Calculated properties

## Ru3As7P5 [P1], +3% uniaxial strain along [010]
HSE06 hybrid DFT results
computed smallest valence-to-conduction band gap at the same k-point: 1.795 eV

## BaAs2P [C2/m]
MACE-MPA-0 (machine-learned potential) results
bulk modulus B: 35 GPa

## Ge3SeS5 [R3]
DFT-LDA results
remark: doubtful: it includes the strain energy of another functional's geometry
formation enthalpy: -0.33 eV atom⁻¹

## Sc2HfAlC [P4/mmm]
HSE06 hybrid DFT results
remark: doubtful: it includes the strain energy of another functional's geometry
formation enthalpy: -0.69 eV atom⁻¹

## Ir3PtGe4 [P4/mmm]
r2SCAN meta-GGA results
calculated density: 14.94 g/cc
mean nearest-neighbor separation: 2.676 angstrom
unit-cell parameter a: 2.941 angstrom
unit cell dimension c: 13.65 angstrom
average first-shell bond length around the Ge site: 2.840 angstrom

## PtAu2Cu [Cmmm]
r2SCAN meta-GGA results
atomic volume: 15.6 A^3/atom

## Hf2AuNi [Amm2]
MS0 results
remark: doubtful: it includes the strain energy of another functional's geometry
formation enthalpy: -0.54 eV atom⁻¹

## Mg4RhAg [P4/mmm]
r2SCAN meta-GGA results
unit-cell parameter a: 3.263 angstrom
unit cell dimension c: 10.12 angstrom
calculated density: 4.745 g/cc
mean nearest-neighbor separation: 2.761 angstrom

## In2AlGaAs2Sb2 [Pm]
HSE06 hybrid DFT results
computed smallest valence-to-conduction band gap at the same k-point: 0.588 eV

## Sr2RuN2 [I4/mmm]
PET-MAD-S 1.6 (machine-learned potential) results
second-order elastic constant C44: 29.25 GPa
isotropic Poisson ratio (VRH): 0.321
vL (polycrystal): 4.420 km/s
transverse acoustic velocity vT in polycrystalline form: 2.271 km/s
Debye temperature (elastic): 282.8 K

## ZrTiSi [I4/mmm]
mBEEF results
DOS within ~0.2 eV of EF: 0.929 states/eV per atom

## BaMnSb [P4/nmm]
r2SCAN meta-GGA results
remark: not the ground state; without LO-TO splitting
highest-frequency Γ mode without LO–TO splitting: 159 cm^-1

## Pb2InTaO6 [P4/mmm]
HSE06 hybrid DFT results
computed smallest valence-to-conduction band gap at the same k-point: 3.521 eV

## BaSr2CaTa2O9 [P-3m1]
r2SCAN+D3(BJ) results
harmonic average of the effective mass of holes over crystal directions: 1.406 m_0
maximum zone-centre phonon frequency ω_max of the modelled cell: 868.4 cm^-1

## rocksaline MgMoN2
r2SCAN meta-GGA results
minimum optical phonon frequency ω_min at the Γ point (imaginary modes negative): 123.4 cm^-1
lattice thermal conductivity at room temperature, averaged over x, y and z: 54.01 W m⁻¹ K⁻¹
κL (⊥ c, 300 K): 65.96 W m⁻¹ K⁻¹
κL along the c axis at room temperature: 30.12 W m⁻¹ K⁻¹
average κL at room temperature (isotopically pure): 66.02 W m⁻¹ K⁻¹

## PdAu7 [Fm-3m]
HSE06 hybrid DFT results
atomic volume: 17.2 A^3/atom

## cubic perovskite RbCaCl3
AFQMC results
atomic volume: 30.6 A^3/atom

## KBaBiI6 [P312]
DFT (PBEsol) results
remark: doubtful: two programs disagree under PBEsol
electron effective mass: 1.17 m_0

## Ni4In7Sn [P-43m]
r2SCAN meta-GGA results
remark: doubtful
DOS within ~0.4 eV of EF: 0.439 states/eV per atom
mixing energy relative to NiSn2 and NiIn2 in the Fm-3m structure: -6.229 meV atom⁻¹

## Pb2CdS2Se [Cm], +2% biaxial strain in the (001) plane
r2SCAN meta-GGA results
remark: without LO-TO splitting
highest-frequency Γ mode without LO–TO splitting: 255 cm^-1

## TiAuGa [F-43m]
DFT-LDA results
remark: doubtful
harmonic average of the effective mass of holes over crystal directions: 0.944 m_0

## SnGeSi2O8 [Immm]
r2SCAN meta-GGA results
remark: doubtful
lattice thermal conductivity at room temperature, averaged over x, y and z: 23.29 W m⁻¹ K⁻¹
average κL at room temperature (isotopically pure): 24.13 W m⁻¹ K⁻¹

## Au2PSe4 [I-42m]
PBEsol+D3(BJ) results
DOS within ~0.2 eV of EF: 0.709 states/eV per atom

## Hg2Cd4SeTe5 [P3m1]
revPBE0 results
atomic volume: 34.9 A^3/atom